First-principles data

A Pb_Br (q = 0) center in laurionite-type HPbOBr (32-atom simulation cell, with respect to the elemental phases) was studied in PBEsol, where its defect formation enthalpy ΔHf equals 4.4 eV.

Within r²SCAN, cubic MnNiAlSi (110) (F4̄3m) (slab thickness = 4.0 Å) is found to have a largest single-site spin moment (m_max) of 3.469 μ_B.

Within PET-OMat-S (machine-learned potential), rhombohedral ordered Ga₀.₄Al₀.₆P₀.₂Sb₀.₈ (R3m) is found to have an E_f of -0.2 eV per atom.

Within PBEsol, NaInS2 (R-3m) is found to have a compression modulus of 51 GPa.

Within PBE, Sr2RuSnO6 (I4/m) is found to have a total magnetic moment per atom of 0.2 μ_B/atom.

Within MACE-MPA-0 (machine-learned potential), a Li_Zn center in zinc-blende ZnSe (F4̄3m) (substitution level 1/16) is found to have a substitutional energy of -0.5 eV.

orthorhombic indium(I) iodide (001) (Cmcm) (slab thickness = 9.3 Å) was studied in HSE06@PBE, where its computed smallest direct gap equals 2.332 eV.

Within r²SCAN+rVV10, HfSi3O8 (C2) is found to have a computed VBM–CBM gap of 5.5 eV.